First-principles data

compound & case & method & remark & IR band intensity per simulation cell (sum over both field directions parallel to the surface) [km/mol] \\
\hline
AlN(0001) with OH and H2O coadsorbed in a 3:1 ratio and occupying all top-layer Al sites & band of the bend of OH bonded to Al (mixed with the torsion of OH2 bonded to Al; the higher in wavenumber of 2 such; 5 modes per cell), A_cell = 1.0 nm² & PBEsol & not checked against measurements; the slab has an unscreened polarization field; rough, from few k-points & 690 \\
otherwise hydrogen-saturated 2×1 silicon (001) surface & band of the Sb-H stretch of SbH2 bonded to Ge (2 modes per cell) at the reacting site after the step SbH3(g) → SbH2* + H* (at the two atoms of one dimer (bare Ge and bare Ge)), A_cell = 2.4 nm² & PBEsol & not checked against measurements; the product may have lower forms; rough, from few k-points & 230 \\